Computed values

According to PET-OMat-S (machine-learned potential), NaCl-type SnSe (uniaxial strain ∥ [001]: +0.75%) has a strain energy of 0.519 meV per atom and a tension-positive uniaxial stress of 0.802 GPa. According to DFT-PBEsol, rhombohedral ordered ZnS0.2Te0.8 (R3m) (-1.2% (0001) biaxial strain) has a unit-cell parameter a of 4.151 Å, a c of 51.73 Å, a D_calc of 5.611 g/cm3, a nearest-neighbor distance averaged over all atoms of 2.519 Å, a minimum distance from Te to its nearest neighbors of 2.581 Å and a d_max from Te to its first coordination shell of 2.628 Å. At the DFT (r2SCAN) level, BaS2 (C2/c) (+4.5% shear strain between [100] and [010]) (remark: doubtful) shows a directional harmonic mean hole mass ⟨1/mh*⟩⁻¹ of 1.499 mₑ. At the rev-vdW-DF2 level, cubic WS3 (Pm-3m) (+2.4% (111) biaxial strain) (remark: doubtful) shows a lowest q = 0 optical phonon frequency ν_opt (minus sign if imaginary) of 26.86 cm^-1. At the DFT-PBE level, trigonal ordered Cd0.5Zn0.5Te (P3m1) (-0.5% (0001) biaxial strain) shows a lowest q = 0 optical phonon frequency ν_opt (minus sign if imaginary) of 33.66 cm^-1. According to DFT (LDA), low-temperature Mn4Al11 (+3.6% (100) biaxial strain) (remark: doubtful) has a largest local magnetic moment (spin contribution) of 2.235 μ_B. According to GFN1-xTB (tight binding), InGaN2 (R3m) has an average volume per atom of 15 Å3/atom. At the DFT-PBE level, orthorhombic Y2Mn3Ge5 (Ibam) shows a ΔEf of -0.4 eV atom⁻¹. At the DFT-PBE level, MnP-type NiSi (Pnma) shows an electronic DOS in a window of about ±0.2 eV centered on the Fermi energy of 0.245 states/eV per atom. At the GW (G0W0 from PBE) level, rhombohedral WS2 (-2.25% (0001) biaxial strain) shows a calculated smallest valence-to-conduction band gap at the same k-point of 2.773 eV. Experiment gives unstrained WS2 (3R, R3m) a smallest direct gap of 2.06 eV (77 K, A exciton transition energy, exciton binding not added). At the DFT-PBEsol level, GaN (+2% (0001) biaxial strain) shows an electron band mass of 0.16 mₑ. As measured, unstrained GaN (wurtzite, P63mc) has an electron mass of 0.2 m_e (at band edge). According to SevenNet-l3i5 (machine-learned potential), tetragonal ordered Zr0.5Ti0.5Se2 (P-4m2) has a ΔEf of -0.9 eV atom⁻¹.